Al2 C1 S1 (11-20) surface (R3m, no. 160), d_slab = 3.5 Å by PBE → mean distance to the nearest neighbour 2.014 Å, distance between the film's outermost nuclei 2.378 Å, shortest distance between two atoms 1.925 Å
Au1 Ir1 Sn2 Zr2 (11-20) surface (R3m, no. 160), d_slab = 4.5 Å by PBEsol → mean distance to the nearest neighbour 2.624 Å, distance between the film's outermost nuclei 2.752 Å, shortest distance between two atoms 2.459 Å
FeCo2 (P-3m1), (11-20) surface, 4.9 Å film by PBEsol → mean distance to the nearest neighbour 2.376 Å, distance between the film's outermost nuclei 3.726 Å, shortest distance between two atoms 2.357 Å
Li1 O2 Ti1 (110) surface (P4/mmm, no. 123), d_slab = 6.3 Å by PBE → mean distance to the nearest neighbour 1.985 Å, distance between the film's outermost nuclei 4.266 Å, shortest distance between two atoms 1.970 Å
Ba1 P1 Se3 (010) surface (P2₁/c, no. 14), d_slab = 16.3 Å by PBE → mean distance to the nearest neighbour 2.438 Å, distance between the film's outermost nuclei 16.11 Å, shortest distance between two atoms 2.200 Å
YMnAs2 (P4/nmm), (100) surface, 7.7 Å film by PBE → mean distance to the nearest neighbour 2.566 Å, distance between the film's outermost nuclei 5.992 Å, shortest distance between two atoms 2.355 Å
1T-SnSe2 (P-3m1), sheet, 5 layers by PBE+D3(BJ) → mean distance to the nearest neighbour 2.731 Å, height between the outermost atoms 27.25 Å, mean spacing of the layers 6.015 Å
manganese phosphide, (001)-oriented film, thickness of about 9 Å, with substitution of the outermost P by B by PBE → mean distance to the nearest neighbour 2.167 Å, height between the outermost atoms 6.660 Å, distance from a replaced site to the nearest atom of the rest of the film 2.068 Å
beta-molybdenum monoboride (001) surface (Cmcm, no. 63), d_slab = 9.2 Å by r2SCAN → mean distance to the nearest neighbour 2.043 Å, distance between the film's outermost nuclei 7.644 Å, shortest distance between two atoms 1.791 Å
Bi1 Na1 (110) surface (P4/mmm, no. 123), d_slab = 12.0 Å by PBEsol → mean distance to the nearest neighbour 3.329 Å, distance between the film's outermost nuclei 10.24 Å, shortest distance between two atoms 3.246 Å
HfGeO4 (I41/a), (001) surface, 5.3 Å film by PBE → mean distance to the nearest neighbour 1.849 Å, distance between the film's outermost nuclei 4.403 Å, shortest distance between two atoms 1.801 Å
RhCo, (001) film, about 8 Å thick ({10-11} on the underlying hexagonal axes), with Ni for the outermost Co by PBEsol → mean distance to the nearest neighbour 2.513 Å, height between the outermost atoms 6.164 Å, distance from a replaced site to the nearest atom of the rest of the film 2.510 Å